DFT results

When Ga$_{5}$AlN$_{6}$ (Cm, no. 8) (+1.6% biaxial strain in the (010) plane) is calculated with GGA-PBEsol, the hole effective mass m$_{h}$* harmonically averaged over directions is 0.391 m_0, the strain-induced change in total energy is 7.146 meV per atom and the avg. in-plane stress (+ = tension) is 6.382 GPa.
When GeSi$_{2}$O$_{6}$ (C2, no. 5) (+0.8% uniaxial strain along [100]) is calculated with DFT-LDA (remark: doubtful), the hole effective mass m$_{h}$* harmonically averaged over directions is 3.061 m_0.
We ran r²SCAN on Cd$_{3}$SeTe$_{2}$ (Imm2, no. 44) (+1.5% biaxial strain in the (010) plane, other dimensions held) and found that its hole effective mass m$_{h}$* harmonically averaged over directions is 0.213 m_0 and its avg. in-plane stress (+ = tension) is 1.402 GPa.
When t-HfO$_{2}$ (-3.6% biaxial strain in the (100) plane) is calculated with GGA-PBEsol (remark: doubtful), the hole effective mass m$_{h}$* harmonically averaged over directions is 1.537 m_0.
When a 2D form of AlSe is calculated with WC, the hole effective mass m$_{h}$* harmonically averaged over directions is 0.741 m_0.
When CaPbSn$_{2}$O$_{6}$ (Pmm2, no. 25) (at 2.5 GPa) is calculated with GGA-PBE (remark: doubtful), the hole effective mass m$_{h}$* harmonically averaged over directions is 1.931 m_0.
When Sc$_{3}$GaO$_{6}$ (R3, no. 146) (on the lattice of In3GaO6) is calculated with GGA-PBEsol, the hole effective mass m$_{h}$* harmonically averaged over directions is 1.138 m_0.
We ran GGA-PBE on Cd$_{2}$MgWO$_{6}$ (I4/m, no. 87) (remark: doubtful) and found that its hole effective mass m$_{h}$* harmonically averaged over directions is 3.564 m_0.